Crystal, Case, Method, Remark, Result
N(CH3)2 adsorbed on Si-terminated tetragonal MoSi2(112) precovered with 1.2 N(CH3)2 per nm², 1.65 nm² cell, rev-vdW-DF2, this method missed its lab check on clean surfaces, E_f [CH4(g)/NH3(g)/H2(g) reference] 0.66 eV
nitrogen substituting for oxygen near the interface of amorphous Al2O3 on amorphous In3GaZn2O8, "0.1 Å into the amorphous In3GaZn2O8 from interface 1, at a site bonded to 1 Al + 1 Ga + 1 In, Fermi level at the VBM of amorphous In3GaZn2O8, against N2 molecules and O2 molecules", DFT (r2SCAN), one site in one model; includes a wider rearrangement of the stack; its depth differs with its charge; not checked against measurements, formation energy (q = +2) 2.78 eV
CH3CHI* on PhEt-covered Ru(0001) (1.3 PhEt nm⁻²), "1.59 nm² cell, PhEt: ethylbenzene", rev-vdW-DF2, this method missed its lab check on clean surfaces; an adsorbed state may be short-lived, E_f [CH4(g)/HI(g)/H2(g) reference] 1.96 eV
interstitial Si near the interface of SiO2 on Si(001) (model 3), "0.2 Å into the amorphous SiO2 from interface 1, bonded to 2 O + 2 Si at charge +2, bonded to 1 O + 2 Si at charge 0, Fermi level at the VBM of Si, against Si", HISS, one site in one model; not checked against measurements, formation energy (q = +2) 2.52 eV; formation energy (q = 0) 2.43 eV
O at an interstitial site in amorphous In-Zn oxide (In:Zn = 1:3 at. ratio), "at a site where it rests at charge 0 as a peroxide ion, with O bonded to Zn at 1.98 Å, Zn at 2.00 Å, and O bonded to Zn at 1.99 Å, In at 2.14 Å, Fermi level at the conduction band minimum, against ½O2", DD-PBE0, "a learned potential made the glass; not checked against measurements, and a related check on crystals missed; one site in one model; includes a lasting rearrangement of the glass", "defect formation energy, q = -2 -0.91 eV"
Ta(CH3O)4(NH3)_ad on N-term. ε-TaN(10-11), -, rev-vdW-DF2, this method missed its lab check, "formation energy E_f with respect to solid tantalum and gaseous CH4, H2O, NH3 and H2 -3.47 eV"
an O vacancy near the interface of amorphous HfO2 on amorphous Al2O3, "3.0 Å into the amorphous Al2O3 from interface 1, at a site bonded to 3 Al, Fermi level at the VBM of amorphous HfO2, against O2 molecules", HISS, one site in one model; a lower structure may be missing; not checked against measurements, formation energy (q = +2) -3.36 eV
vacancy on the Si site near the interface of SiO2 and relaxed Si0.5Ge0.5 (001), "0.8 Å into the Si0.5Ge0.5 from interface 2, at a site bonded to 1 Ge + 2 O + 1 Si, Fermi level at the VBM of Si0.5Ge0.5, against Si", DFT (r2SCAN), one site in one model; the defect moves or rebonds away from this site; not checked against measurements, formation energy (q = -1) 2.62 eV; formation energy (q = -2) 3.03 eV
interstitial hydrogen in amorphous indium tin zinc oxide (In:Sn:Zn = 1:1:1), "mean over 3 sites with 1 In + 1 Zn around the site, Fermi level at the conduction band minimum, against ½H2", hybrid DFT (HSE06), a learned potential made the glass; not checked against measurements, defect formation energy ΔEf(q = -1) with q = -1 limited to hydride geometries 0.86 eV
SiH3SiH2SiH2 adsorbed on Ru/Si-terminated CsCl-type RuSi(110) precovered with 2.1 tmm per nm², "0.97 nm² cell, tmm: trimethylenemethane", optB88-vdW//rev-vdW-DF2, the same calculation in rev-vdW-DF2 missed its lab check on clean surfaces; the surface itself rearranges; an adsorbate has partly split, energy of formation from SiH4(g) and H2(g) -3.10 eV; change in adsorption energy relative to the clean surface (positive = weaker binding) -0.16 eV
O-vacancy defect in an a-In-Ga-O film composition of In:Ga = 2:1 (atomic), "mean over 3 sites with 3 In around the O site, Fermi level at the conduction band minimum, against ½O2", hybrid DFT (HSE06), a learned potential made the glass; not checked against measurements, "defect formation energy, q = +2 2.64 eV"
fluorine interstitial in low-density a-InGaZnO4 with a density of 5.53 g cm⁻³, "at a site where it rests at charge -1 as a fluoride ion, with F bonded to Zn at 2.00 Å, In at 2.06 Å, Fermi level at the conduction band minimum, against ½F2", HISS, a learned potential made the glass; not checked against measurements; one site in one model, "defect formation energy, q = -1 -4.56 eV"
atomic oxygen on Rh(111) at a preadsorbed hfac coverage of 1.3 nm⁻², "1.57 nm² cell, hfac: hexafluoroacetylacetonate", RPBE//rev-vdW-DF2, the same calculation in rev-vdW-DF2 missed its lab check on clean surfaces, energy of formation from H2O(g) and H2(g) 0.71 eV
H_i point defect near the interface of a-Al2O3 on a-SiO2, "4.7 Å into the amorphous SiO2 from interface 1, bonded to 1 O at charge +1, bonded to 1 Si at charge -1, Fermi level at the VBM of amorphous Al2O3, against H2 molecules", DFT (r2SCAN), one site in one model; not converged with the cell's size; not checked against measurements, formation energy (q = -1) 4.32 eV
"In interstitial at the a-SiO2/a-InGaZnO4 interface, structural model 2", "0.6 Å into the amorphous SiO2 from interface 1, bonded to 6 O at charge +3, bonded to 6 O at charge +1, Fermi level at the VBM of amorphous InGaZnO4, against tetragonal In", DFT (r2SCAN), one site in one model; includes a wider rearrangement of the stack; not converged with the cell's size; not checked against measurements, formation energy (q = +3) -4.96 eV
interstitial O near the interface of amorphous HfO2 on amorphous In3GaZn2O8, "4.3 Å into the amorphous In3GaZn2O8 from interface 2, bonded to 2 In + 2 Zn at charge +2, bonded to 3 In + 1 Zn at charge -2, Fermi level at the VBM of amorphous In3GaZn2O8, against O2 molecules", DFT (r2SCAN), one site in one model; includes a wider rearrangement of the stack; not converged with the cell's size; not checked against measurements, formation energy (q = -1) 1.58 eV; formation energy (q = -2) 1.83 eV
H at an interstitial site in amorphous In-Ge oxide (In:Ge = 5:1 at. ratio), "mean over sites, Fermi level at the conduction band minimum, against ½H2", hybrid DFT (HSE06), a learned potential made the glass; not checked against measurements, "defect formation energy, q = +1 -1.16 eV; defect formation energy ΔEf(q = -1) with q = -1 limited to hydride geometries 1.46 eV"
"O vacancy near the interface between amorphous SiO2 and monolayer MoS2, SiO2 on top", "7.5 Å into the amorphous SiO2 from interface 1, at a site bonded to 2 Si, Fermi level at the VBM of monolayer MoS2, against O2 molecules", r²SCAN+rVV10, one site in one model; includes a wider rearrangement of the stack; not converged with the cell's size; not checked against measurements, formation energy (q = +2) 6.44 eV
Al(N(CH3)2)(Me-amd) adsorbed on Al/Ru-terminated RuAl(110), "Me-amd: N,N'-dimethylacetamidinate", optB88-vdW//rev-vdW-DF2, the same calculation in rev-vdW-DF2 missed its lab check, "E_form using solid Al and CH4, NH3 and H2 gases as references 2.15 eV"
nitrogen vacancy (V_N) in the vicinity of the HfO2/GaN(0001) interface, "1.5 Å into the GaN from interface 1, the Ga face, (0001), of GaN against HfO2, at a site bonded to 4 Ga, Fermi level at the VBM of GaN, against N2 molecules", DFT (r2SCAN), one site in one model; the defect moves or rebonds away from this site; includes a wider rearrangement of the stack; not checked against measurements, formation energy (q = +2) -1.05 eV; formation energy (q = +1) -0.10 eV
C2 adsorbate on the CoAl(110) slab with mixed Al–Co termination and a pre-existing Al adlayer of 14.3 atoms/nm², 0.91 nm² cell, rev-vdW-DF2, this method missed its lab check on clean surfaces; an adsorbed state may be short-lived, energy of formation from CH4(g) and H2(g) 3.80 eV
V_Al near the Si3N4/Al0.25Ga0.75N interface on the polar faces of Al0.25Ga0.75N, "5.8 Å into the Al0.25Ga0.75N from interface 1, the metal face, (0001), of Al0.25Ga0.75N against Si3N4, at a site bonded to 4 N, Fermi level at the VBM of Al0.25Ga0.75N, against fcc Al", HISS, one site in one model; a hybrid's energy for a metal is a doubtful reference; not checked against measurements, formation energy (q = 0) 10.09 eV; formation energy (q = -1) 11.87 eV; formation energy (q = -2) 14.22 eV; formation energy (q = -3) 17.07 eV
SiH3SiH2 on the (110) surface of molybdenum precovered with 5.3 iodine atoms per nm², 1.12 nm² cell, RPBE//rev-vdW-DF2, "the same calculation in rev-vdW-DF2 missed its lab check on clean surfaces; the layer rearranges into a higher form than its reference, and a lower one may exist; an adsorbate has partly split; an adsorbed state may be short-lived", energy of formation from SiH4(g) and H2(g) -0.25 eV; change in adsorption energy relative to the clean surface (positive = weaker binding) 1.34 eV
NH adsorbed on the Si-terminated CoSi2(111) surface pre-covered by 9.9 N nm⁻², 1.12 nm² cell, r²SCAN+rVV10//rev-vdW-DF2, "the same calculation in rev-vdW-DF2 missed its lab check on clean surfaces; the surface itself rearranges; the layer rearranges into a higher form than its reference, and a lower one may exist; may include a further rebuilding of the surface", energy of formation from NH3(g) and H2(g) -0.91 eV; change in adsorption energy relative to the clean surface (positive = weaker binding) -1.33 eV
H interstitial near the Al2O3/Al0.25Ga0.75N(0001) interface, "0.9 Å into the Al0.25Ga0.75N from interface 2, the N face, (000-1), of Al0.25Ga0.75N against Al2O3, bonded to 1 N at charge +1, bonded to 2 Al at charge -1, Fermi level at the VBM of Al0.25Ga0.75N, against H2 molecules", HISS, "one site in one model; the H stays a proton, with its electrons on the stack's own atoms; not checked against measurements", formation energy (q = 0) 2.48 eV
arsenic vacancy (V_As) in the vicinity of the Al2O3/In0.5Ga0.5As(110) interface, "3.1 Å into the In0.5Ga0.5As from interface 1, the upper (110) face of In0.5Ga0.5As against Al2O3, at a site bonded to 2 Ga + 2 In, Fermi level at the VBM of In0.5Ga0.5As, against grey As", hybrid DFT (HSE06), one site in one model; includes a wider rearrangement of the stack; not checked against measurements, formation energy (q = 0) 1.79 eV
CH2CC on aluminum-terminated D0₂₃-structured ZrAl3(110), -, optB88-vdW//rev-vdW-DF2, the same calculation in rev-vdW-DF2 missed its lab check, energy of formation from CH4(g) and H2(g) 3.84 eV
CCCCC on η2-CuAl(001) with mixed Al/Cu termination (cell axes ordered b < c < a), -, optB88-vdW//rev-vdW-DF2, the same calculation in rev-vdW-DF2 missed its lab check, energy of formation from CH4(g) and H2(g) 8.97 eV
vacancy on the Ge site near the interface of SiO2 and relaxed Si0.25Ge0.75 (001), "9.0 Å into the Si0.25Ge0.75 from interface 2, at a site bonded to 3 Ge + 1 Si, Fermi level at the VBM of Si0.25Ge0.75, against Ge", hybrid DFT (HSE06), one site in one model; a nearby site is lower; a lower state of another sort isn't counted; not checked against measurements, formation energy (q = 0) 3.57 eV; formation energy (q = -1) 3.74 eV
cyclo[CCCH2CH2CCCHCH] adsorbed on Ir(100), -, RPBE//rev-vdW-DF2, the same calculation in rev-vdW-DF2 missed its lab check, energy of formation from CH4(g) and H2(g) 9.72 eV
oxygen vacancy near the interface of germanium (001) with HfO2, "0.2 Å into the amorphous HfO2 from interface 2, the lower (001) face of Ge against HfO2, at a site bonded to 2 Ge + 1 Hf, Fermi level at the VBM of Ge, against O2 molecules", hybrid DFT (HSE06), one site in one model; includes a wider rearrangement of the stack; not checked against measurements, formation energy (q = 0) 2.58 eV
CF2/Pt(111), -, r²SCAN+rVV10//rev-vdW-DF2, the same calculation in rev-vdW-DF2 missed its lab check, E_f [HF(g)/CH4(g)/H2(g) reference] 1.82 eV